Calculated properties

- Ba2Pd2Pt (Immm): r²SCAN unscreened free-carrier plasma energy ħω_p 1.71 eV, minimum Drude plasma frequency over polarization directions 1.43 eV, lowest plasmon energy 22.81 eV, solar absorptivity of the opaque material 52 %, luminous transmittance of a 10 nm thick film 34 %, hyperbolic spectral bandwidth Δ(ħω) 0.00 eV
- MgCoGe2 (Cmcm): r²SCAN unscreened free-carrier plasma energy ħω_p 4.01 eV, minimum Drude plasma frequency over polarization directions 3.49 eV, lowest plasmon energy 17.74 eV, solar absorptivity of the opaque material 46 %, luminous transmittance of a 10 nm thick film 20 %, hyperbolic spectral bandwidth Δ(ħω) 0.02 eV
- Sr-Au-Ga compound Sr₂AuGa₇ (#115): r²SCAN unscreened free-carrier plasma energy ħω_p 4.86 eV, minimum Drude plasma frequency over polarization directions 3.21 eV, lowest plasmon energy 12.85 eV, Q_LSP (−ε′/ε″) at 633 nm 0.06, solar absorptivity of the opaque material 38 %, luminous transmittance of a 10 nm thick film 19 %
- zirconium copper silicide (Zr₄CuSi₄) (#12): r²SCAN unscreened free-carrier plasma energy ħω_p 3.13 eV, minimum Drude plasma frequency over polarization directions 3.04 eV, lowest plasmon energy 18.02 eV, solar absorptivity of the opaque material 47 %, luminous transmittance of a 10 nm thick film 24 %, hyperbolic spectral bandwidth Δ(ħω) 0.00 eV
- strontium rhodium germanide (Sr₂Rh₂Ge) (#43): r²SCAN unscreened free-carrier plasma energy ħω_p 2.55 eV, minimum Drude plasma frequency over polarization directions 1.75 eV, lowest plasmon energy 10.99 eV, solar absorptivity of the opaque material 50 %, luminous transmittance of a 10 nm thick film 34 %, hyperbolic spectral bandwidth Δ(ħω) 0.00 eV
- lanthanum rhodium iridium germanide (La₂Rh₃IrGe₄) (#115): r²SCAN unscreened free-carrier plasma energy ħω_p 3.98 eV, minimum Drude plasma frequency over polarization directions 2.37 eV, lowest plasmon energy 15.22 eV, Q_LSP (−ε′/ε″) at 633 nm 0.08, solar absorptivity of the opaque material 44 %, luminous transmittance of a 10 nm thick film 33 %
- Mg-Pt-Cu-Al compound MgPt₄CuAl₂ (#166): r²SCAN unscreened free-carrier plasma energy ħω_p 7.07 eV, minimum Drude plasma frequency over polarization directions 6.60 eV, lowest plasmon energy 19.53 eV, Q_LSP (−ε′/ε″) at 633 nm 0.60, solar absorptivity of the opaque material 32 %, luminous transmittance of a 10 nm thick film 38 %
- copper arsenide (Cu₇As) (#225): r²SCAN unscreened free-carrier plasma energy ħω_p 5.91 eV, lowest plasmon energy 15.97 eV, Q_LSP (−ε′/ε″) at 633 nm 1.3, solar absorptivity of the opaque material 23 %, luminous transmittance of a 10 nm thick film 28 %, average imaginary part of the interband relative permittivity (800–2500 nm) 64
- strontium aluminum silicide (Sr₂Al₃Si) (#25): r²SCAN unscreened free-carrier plasma energy ħω_p 3.00 eV, minimum Drude plasma frequency over polarization directions 2.82 eV, lowest plasmon energy 12.12 eV, solar absorptivity of the opaque material 58 %, luminous transmittance of a 10 nm thick film 28 %, hyperbolic spectral bandwidth Δ(ħω) 0.00 eV
- Zr6CBi (R-3): r²SCAN unscreened free-carrier plasma energy ħω_p 2.26 eV, minimum Drude plasma frequency over polarization directions 2.15 eV, lowest plasmon energy 16.32 eV, solar absorptivity of the opaque material 45 %, luminous transmittance of a 10 nm thick film 21 %, hyperbolic spectral bandwidth Δ(ħω) 0.00 eV
- Cr-Rh-Al compound CrRhAl₂ (#225): r²SCAN unscreened free-carrier plasma energy ħω_p 4.00 eV, lowest plasmon energy 19.03 eV, solar absorptivity of the opaque material 54 %, luminous transmittance of a 10 nm thick film 33 %, average imaginary part of the interband relative permittivity (800–2500 nm) 16
- Sr-Ag-Sn compound Sr₅Ag₂Sn (#140): r²SCAN unscreened free-carrier plasma energy ħω_p 1.75 eV, lowest plasmon energy 9.23 eV, Q_LSP (−ε′/ε″) at 633 nm 0.42, solar absorptivity of the opaque material 46 %, luminous transmittance of a 10 nm thick film 41 %, hyperbolic spectral bandwidth Δ(ħω) 0.00 eV
- Zr2Pd3Cu2 (C2/m): r²SCAN unscreened free-carrier plasma energy ħω_p 3.25 eV, minimum Drude plasma frequency over polarization directions 2.65 eV, lowest plasmon energy 12.05 eV, solar absorptivity of the opaque material 47 %, luminous transmittance of a 10 nm thick film 25 %, hyperbolic spectral bandwidth Δ(ħω) 0.00 eV
- NbV3C2P2 (P3m1): r²SCAN unscreened free-carrier plasma energy ħω_p 3.97 eV, minimum Drude plasma frequency over polarization directions 3.90 eV, lowest plasmon energy 22.44 eV, solar absorptivity of the opaque material 44 %, luminous transmittance of a 10 nm thick film 24 %, hyperbolic spectral bandwidth Δ(ħω) 0.00 eV
- hafnium copper germanide (HfCuGe) (#62): r²SCAN unscreened free-carrier plasma energy ħω_p 3.28 eV, minimum Drude plasma frequency over polarization directions 2.96 eV, lowest plasmon energy 18.13 eV, solar absorptivity of the opaque material 49 %, luminous transmittance of a 10 nm thick film 22 %, hyperbolic spectral bandwidth Δ(ħω) 0.00 eV
- Ti-Ir-Zn compound TiIrZn₃ (#11): r²SCAN unscreened free-carrier plasma energy ħω_p 3.72 eV, minimum Drude plasma frequency over polarization directions 3.52 eV, lowest plasmon energy 13.83 eV, solar absorptivity of the opaque material 40 %, luminous transmittance of a 10 nm thick film 18 %, hyperbolic spectral bandwidth Δ(ħω) 0.00 eV